Within r²SCAN, with HSE06's ε∞, MgMn2SnO6 in No. 146 is found to have a highest optical phonon frequency for q → 0 including the nonanalytic term of 637 1/cm and a Δn(0) of 0.135.

CrTaO4 in I41md was studied in r²SCAN+rVV10, with HSE06's ε∞, where its highest optical phonon frequency for q → 0 including the nonanalytic term equals 862 1/cm.

Within r²SCAN+U, with HSE06's ε∞, MgMo2O4 in No. 227 is found to have a highest optical phonon frequency for q → 0 including the nonanalytic term of 651 1/cm and a maximum principal refractive index n_max of 2.22.

Ca4FeAl5Si6O24(OH)2 in No. 6 was studied in r²SCAN+U, with HSE06's ε∞, where its highest optical phonon frequency for q → 0 including the nonanalytic term equals 3515 1/cm.

Gd3GaO6 in No. 36 was studied in r²SCAN, with HSE06's ε∞, where its highest optical phonon frequency for q → 0 including the nonanalytic term equals 679 1/cm and its negative-permittivity bandwidth in the 770–1250 cm⁻¹ range equals 0 1/cm.

Rb3PtO4 in No. 139 was studied in r²SCAN, with HSE06's ε∞, where its highest optical phonon frequency for q → 0 including the nonanalytic term equals 695 1/cm.

Within r²SCAN+U, with HSE06's ε∞, YMoO3 in No. 62 is found to have a highest optical phonon frequency for q → 0 including the nonanalytic term of 688 1/cm and a Δn(0) of 0.9.

MgInCrS4 in No. 74 was studied in r²SCAN, with PBEsol+U's ε∞, where its highest optical phonon frequency for q → 0 including the nonanalytic term equals 398 1/cm and its maximum principal refractive index n_max equals 2.76.